r²SCAN run on MnRu5Sn6 in C2/m finished: average Mn-site bond length (10 nearest neighbors) = 2.770 Å